Calculated properties

Q: What does r²SCAN+rVV10 give for Sc3PS3 in Pmmm, orthorhombic?
A: The E_form is -2.03 eV per atom.

Q: What does r2SCAN meta-GGA give for MgS2O7 in P-1?
A: The E_form is -1.79 eV per atom.

Task: estimate the HSEsol result for LiSn2Cl5 in P1, triclinic.
Answer: calculated bandgap 3.25 eV

Task: estimate the r²SCAN+rVV10 result for Ag3CuF6 in R-3, rhombohedral.
Answer: largest local moment 1.07 μ_B, magnetization 0.00 T and energy by which FM order is favored over the best competing order -19.9 meV per magnetic atom

Q: What does GGA-PBE give for LaCo2 in Cmcm, orthorhombic?
A: The magnetization M is 0.00 μB per atom.

Q: What does r²SCAN+rVV10 give for MnOCl in Pmmn, orthorhombic (remark: the magnetic order is undecided)?
A: The magnetization M is 1.33 μB per atom.

Task: estimate the r2SCAN meta-GGA result for LuMgBC2 in Cm, monoclinic.
Answer: shear modulus 53 GPa and Young modulus 138 GPa

Task: estimate the vdW-DF-cx result for PbLaO2(NO3) in Cm, monoclinic.
Answer: magnetization M 0.00 μB per atom

Task: estimate the r²SCANh result for LiThNSe in R-3m, rhombohedral.
Answer: calculated smallest direct gap 2.91 eV, bandgap calculated with spin–orbit coupling (SOC) 2.63 eV, theoretical density 7.23 g cm⁻³ and ΔE vs. competing phases 7 meV/atom

Q: What does HSE06 hybrid DFT give for Cs3PbF5 in Pm, monoclinic?
A: The calculated bandgap is 5.29 eV.

Task: estimate the DD-r²SCANH with spin-orbit coupling result for PTeO3F3 in P4_1, tetragonal.
Answer: smallest vertical gap relative to the band gap Eg, both from DD-r2SCANH 0.06 eV

Q: What does r2SCAN meta-GGA give for Lu2OsO5 in C2/m, monoclinic?
A: The bulk modulus K is 179 GPa.

Q: What does r2SCAN meta-GGA give for FeN2 in Pnnm, orthorhombic?
A: The atomic volume is 8.0 Å^3/atom.

Q: What does r2SCAN meta-GGA give for TmHfS in Pnma, orthorhombic (remark: 4f moments left out; the magnetic order is undecided)?
A: The magnetization M is 0.09 μB per atom.

Q: What does r²SCAN+U+rVV10 give for ZnCo2MnO4 in Pmn2_1, orthorhombic?
A: The atomic volume is 12.1 Å^3/atom.

Task: estimate the DD-r²SCANH with spin-orbit coupling result for MgBe2TeO6 in R-3, rhombohedral.
Answer: calculated bandgap 7.06 eV